At the PBEsol level, Hf0.5Zr0.5O2 with the monoclinic P21/c structure and dual cation substitution by Sr (6.25%) and W (6.25%) (no applied stress, one SQS realization with cell contents Hf14Zr14Sr2W2O64) shows a ⟨ε^S⟩, static relative permittivity of 21.5, a smallest eigenvalue of the static εr tensor at zero strain change of 17.5, an intermediate principal static dielectric constant at constant strain of 22.6 and a maximum principal static dielectric constant, strain-clamped of 24.5.

At the r²SCAN+rVV10 level, a cluster of 4 Mg atoms on the bare ZrN(100) surface (most stable three-dimensional or standing geometry) (remark: the program warned about an electronic state) shows a shortest Mg-Mg distance in the cluster of 2.99 angstrom, a shortest bond length to surface N of 2.22 angstrom, a μ_spin(cluster), Hirshfeld of 0.3 μ_B and an adhesion energy relative to the free cluster frozen in its supported geometry (positive = bound) of 3.46 eV.

According to HISS + transition-state theory with r²SCAN prefactors, an interstitial N2 molecule in amorphous In-Ga-Zn oxide (In:Ga:Zn = 2:1:1) (sites beside voids, averaged) (remark: a learned potential made the glass; not checked against measurements; a lower hop is often missed; one hop doesn't show how mobile it is) has a log10 of the lowest-barrier hop rate per second for N2 migration, charge 0, at 100 °C of -12.0, a log10 of the lowest-barrier hop rate per second for N2 migration, charge 0, at 250 °C of -5.2 and a log10 of the lowest-barrier hop rate per second for N2 migration, charge 0, at 400 °C of -1.4.

According to ωB97M-V//r²SCAN+rVV10, the ligand transfer F* + SiHCl(CH3)2 → Cl* + SiHF(CH3)2, which hands Cl to a top Si atom (originally bonded to 3 N and 1 F) on β-Si3N4(0001) with 6.0 F and 6.0 NH per nm² (1.50 nm² cell) (remark: r2SCAN+rVV10 missed its lab check on barriers) has an intrinsic barrier from the adsorbed state of 2.25 eV, an apparent activation barrier relative to the separated reactants of 1.68 eV, a barrier for the reverse step, starting from the adsorbed products of 1.96 eV and an overall activation energy with desorption included, taken as the largest climb from any state to a later one of 2.25 eV.

According to harmonic transition-state theory on RPBE//rev-vdW-DF2, the reaction Si3H8* → SiH3SiHSiH3* + H* on Ni-terminated δ-Ni2Si(100) (axes b < a < c) precovered with 2.9 PF3 per nm² (in-plane cell area 1.05 nm²) (remark: the layer rearranges into a higher form than its reference, and a lower one may exist; an adsorbate has partly split) has a log10 of the reverse rate coefficient in s⁻¹ per surface site at 300 °C, for unit coverages of the reacting species of 9.9.

According to HSE06, an O vacancy holding one H (charge 0; as H on metal; the missing O was bonded to 2 In and 1 Zn; nearest metals In at 1.9 Å, Zn at 2.0 Å, In at 2.5 Å, Ga at 3.3 Å and In at 3.5 Å) in amorphous indium gallium zinc oxide with an atomic ratio of In:Ga:Zn = 3:1:1 (remark: not checked against measurements; a learned potential made the glass; it may ionize in a larger cell) has an excess energy over the mean of the next higher and next lower charge states (positive means never the ground state) of 1.17 eV.

According to PBEsol on HSE06 geometries, a vanadium-for-titanium substitution in tetragonal SrTiO3 [I4/mcm] (charge 0, spin 1/2, about C1 symmetry, nucleus: Ti with 6 O at 1.87 to 2.05 Å, 3.87 Å from the atom with the most spin, mean of 2 alike) (remark: some of the distortion may be the host's own) has a net spin within the atom's Voronoi cell of 0.034 electrons.

According to HSE06 on r²SCAN geometries, SiGe (F-43m) with V on 3.12% of the Ge sites (7.3×10²⁰ cm⁻³) (ordered alloy, periodic array of neutral dopants, at the undoped r2SCAN lattice, no spin-orbit coupling) (remark: this method missed its lab check) has a hole conductivity effective mass of 0.436 m₀ and a ħω_p of 1.52 eV.

At the HSE06 level, the vacancy–silicon complex (V_Al–Si_Al) in wurtzite AlN (charge -1, spin 1/2, about C1 symmetry, nucleus: Al with 4 N at 1.87 to 1.90 Å, 1.87 Å from the atom with the most spin, the higher in isotropic coupling's size of 2 such) (remark: the isotropic part lacks core polarization) shows a ²⁷Al Fermi contact coupling A_iso of -29.1 MHz and an axial part b of the aluminum-27 hyperfine interaction (A∥ = A_iso + 2b) of 1.06 MHz.

According to r²SCAN+rVV10, perovskite CaTiO3 with 4 Nd for Ca and 4 Al for Ti in 8 formula units (one quasi-random cell, stress-free, space group P1) (remark: not checked against measurements) has an average bond length dav of Ca of 2.516 angstrom, a smallest nearest-neighbor distance around Ca of 2.360 angstrom, a Ca effective coordination number of 8.5, a greatest distance of any Ca atom from its ideal site of 0.24 angstrom, an average bond length dav of Nd of 2.538 angstrom and a smallest nearest-neighbor distance around Nd of 2.367 angstrom.

At the r²SCAN+rVV10 level, ZrO2:S in the polar Pca21 orthorhombic phase, 6.25% anion-site substitution (free of stress, Zr32O60S4 per cell, easiest unconstrained route found for 180° polarization switching in 32 formula units) (remark: not checked against measurements) shows a ferroelectric switching barrier of 24.8 meV per formula unit.

According to PBEsol on HSE06 geometries, a pair made of a carbon interstitial and a vanadium-for-silicon substitution in 4H-SiC (4H polytype, charge 0, spin 1/2, on the quasi-cubic site of Si, about Cs symmetry, nucleus: C with 1 C at 1.34 Å, 2 Si at 1.85 Å and 1 V at 2.04 Å, 2.04 Å from the atom with the most spin) has an isotropic ¹³C hyperfine coupling constant of -12.5 MHz, a b(¹³C) (where A∥ = a + 2b) of 8.15 MHz and a net spin within the atom's Voronoi cell of 0.062 electrons.

According to HSE06 on r²SCAN geometries, a Ga atom (with a share of the trapped electrons; neighbours O at 1.94, 1.97 and 2.03 Å; nearest metal In at 2.80 Å; 4.64 Å from the defect) at interstitial H (charge -1; as a hydroxyl; nearest metals Zn at 2.4 Å, Zn at 2.5 Å, In at 2.6 Å, Ga at 2.9 Å and Ga at 3.3 Å) in amorphous indium gallium zinc oxide with an atomic ratio of In:Ga:Zn = 2:3:1 (remark: such values missed their lab check; a learned potential made the glass; metals trap two of the electrons, and in HSE06 such forms are almost never as stable as charge +1; includes a lasting rearrangement of the glass) has a C_Q (e²qQ/h) of ⁷¹Ga of -19.2 MHz and an asymmetry ηQ of the quadrupole coupling tensor of 0.78.

At the r²SCAN+rVV10 with HSE06 band edges level, In on Zn's site in MgZnSe2 [P-4m2] (an ordered alloy) (remark: a further charge may be stable; this method missed its lab check) shows a most positive stable charge state of 1 e and a lowest stable charge state of 0.00 e.

According to PW6B95-D3(BJ)//ωB97X-D3(BJ), the reactant complex of the gas-phase ligand exchange Cu(dmap)2 + AlCl3 → Cu(dmap)Cl + Al(dmap)Cl2 (doublet; dmap: 1-dimethylamino-2-propoxide) (remark: not checked against measurements) has an enthalpy relative to the separated reactants at 298 K of -254.2 kJ mol⁻¹.

According to transition-state theory with Eckart tunneling on ωB97M-V//ωB97X-D3(BJ), the gas-phase silylation VCl4 + SiHCl3 → V(SiCl3)Cl3 + HCl (remark: not checked against measurements; spin-contaminated) has a log10 of the per-collision reaction probability at 100 °C in the high-pressure limit of -29.3, a log10 of the per-collision reaction probability at 200 °C in the high-pressure limit of -24.1, a log10 of the per-collision reaction probability at 300 °C in the high-pressure limit of -20.7 and a log10 of the per-collision reaction probability at 400 °C in the high-pressure limit of -18.3.

According to ωB97X-D3(BJ), the gas-phase protolysis Ni(acac)2 + (CH3)3CNH2 → Ni((CH3)3CNH)(acac) + Hacac (Hacac: acetylacetone (enol), acac: acetylacetonate) (remark: a ground state's spin is unsure) has a ΔrS(298 K, 1 bar) of 10.4 J/(mol K) and a ΔZPE_rxn of -2.2 kJ mol⁻¹.

According to LAK ΔSCF on r²SCAN geometries, a Ga atom (neighbours O at 1.81, 1.84 and 1.91 Å; H at 1.56 Å; nearest metal In at 3.19 Å; 1.56 Å from the defect) at an O vacancy holding two H (charge 0; as two H on metals; the missing O was bonded to 3 Ga; nearest metals Ga at 2.1 Å, Ga at 2.3 Å, Ga at 2.9 Å, Zn at 3.0 Å and Ga at 3.2 Å) in amorphous indium gallium zinc oxide with an atomic ratio of In:Ga:Zn = 1:4:1 (remark: not checked against measurements; a learned potential made the glass; includes a lasting rearrangement of the glass) has a XPS chemical shift ΔEb of the Ga 2p level relative to its mean in the defect-free film of 0.00 eV.

At the HSE06 on r²SCAN geometries level, an O atom (bonded to 1 Ga and 3 Zn; 3.16 Å from the defect) at an O vacancy with one H 2.6 Å away (charge -1; as H on metal; the missing O was bonded to 4 Zn; the metals nearest to the vacant site are Zn at 1.5 Å, Zn at 1.6 Å, Zn at 1.8 Å, Zn at 2.1 Å and Zn at 3.5 Å) in amorphous gallium zinc oxide with an atomic Ga:Zn ratio of 1:2 (remark: such values missed their lab check; a learned potential made the glass; metals trap two of the electrons, and in HSE06 such forms are almost never as stable as charge +1) shows a C_Q(¹⁷O) of -2.25 MHz.

At the PBEsol level, Ni/Pd(100) (single adatom) (remark: the same calculation in r2SCAN+rVV10 missed its lab check on barriers) shows a surface migration energy by the hopping mechanism, easiest direction of 0.976 eV and an exchange diffusion barrier with a surface atom of 0.684 eV.

According to rev-vdW-DF2, cyclo[CCHCHCHCHCH] adsorbate on the Si-terminated (110) surface of Mo5Si3 has a minimum adsorbate–surface C–Mo distance of 2.27 angstrom and a r_max(C–C), adsorbate-internal bonds of 1.43 angstrom.

At the rev-vdW-DF2//r²SCAN+rVV10 level, the reaction Fe* + 2 HCl(g) + 2 CO(g) → FeCl2(CO)2(g) + H2(g) at the added Fe atom (originally bonded to 4 Fe) on Fe(110) with an adatom (surface area of 1.44 nm² per cell) (remark: not checked against measurements) shows an overall ΔE per removed atom of -1.68 eV.

At the r²SCAN ΔSCF level, an In atom (with a share of the trapped electrons; neighbours O at 2.14, 2.22, 2.24, 2.24 and 2.26 Å; nearest metal Ga at 3.15 Å; 1.98 Å from the defect) at an O vacancy (charge 0; the missing O was bonded to 3 In and 1 Ga; nearest metals Ga at 1.6 Å, In at 2.0 Å, In at 2.3 Å, In at 2.7 Å and Ga at 3.4 Å) in amorphous In-Ga oxide (In:Ga = 3:1) (remark: not checked against measurements; a learned potential made the glass; it may ionize in a larger cell) shows a XPS chemical shift ΔEb of the In 3d level relative to its mean in the defect-free film of -0.26 eV.

At the r²SCAN+rVV10 level, the etch step (*Si)2(*SiH)Si• + BCl3(g) → (*Si)2(*SiH)SiCl + BCl2(g) (the dangling bond taking Cl from BCl3) on hydrogen-passivated Si(100)-2×1 surface with one hydrogen atom on each dimer atom (simulation cell of 1.18 nm²) (remark: so low a frequency is only rough) shows a TS imaginary frequency (lower bound) of 104 cm⁻¹.